Q: What does r²SCAN+rVV10 give for the (100) face of GeKTe5Tl (No. 140)?
A: The ionization potential is 4.98 eV.

Task: estimate the r²SCAN result for CaO4Sn2 (No. 74).
Answer: volume 15.4 Å³ per atom

Task: estimate the r²SCAN result for BiTeTi3 (No. 129).
Answer: density 6.46 g/cm³, energy above competing phases 129 meV/atom, cohesive energy 4.08 eV/atom and states at Fermi level 0.68 per eV per atom

Task: estimate the r²SCAN result for O7Si2Ti2 (No. 12).
Answer: energy of formation -3.05 eV per atom

Task: estimate the r²SCANh result for Ge16O47SSr16 (No. 139).
Answer: volume 11.1 Å³ per atom

Task: estimate the r²SCAN, from the Fermi surface result for AuCu3-type uranium trialuminide.
Answer: mean plasma frequency 4.83 eV

Q: What does r²SCAN give for the (100) face of melilite-type Be2GeO7Tm2 (remark: 4f levels left out)?
A: The ionization potential is 6.45 eV.

Task: estimate the r²SCAN result for the (0001) face of Cu8Ni (No. 164).
Answer: work function 4.88 eV

Q: What does r²SCAN give for InO6Y3 (No. 206)?
A: The bulk modulus is 151 GPa.

Task: estimate the r²SCAN result for Ni20Si12N (P-31m) (no spin).
Answer: volume 10.9 Å³ per atom

Task: estimate the r²SCAN+rVV10, against HSE06's band edges result for Na substituting for Cd (NaCd) in ordered CdTe0.25Se0.75 (No. 25).
Answer: defect's deepest level, from the nearer band edge 0.35 eV, defect's acceptor level, above the valence-band top 0.35 eV, defect's classical barrier to capture 0.27 eV and peak energy of the acceptor's emission 0.60 eV

Task: estimate the r²SCAN result for the (010) surface of MgZn4O5 (Cmc21).
Answer: surface energy 1.16 J/m²

Task: estimate the r²SCAN result for Ba4Ir3O10 (No. 64).
Answer: elongation of the equilibrium shape 1.02, flatness of the equilibrium shape 1.233, share of the equilibrium shape on its main form of face 38 %, mean surface energy of the equilibrium shape 0.87 J/m², formation energy of a 5 nm particle -1.866 eV per atom and sphericity of the equilibrium shape 0.93

Q: What does HSEsol give for Ag8Al7RhTe16 (No. 82)?
A: The energy of formation is -0.39 eV per atom.

Q: What does r²SCAN give for the (112) face of IrO32V8Y7 (No. 82) (remark: perhaps lowered by a distortion)?
A: The surface energy is 0.83 J/m².

Task: estimate the r²SCAN result for the (100) face of perovskite-type BRh3Tm.
Answer: surface energy 2.25 J/m²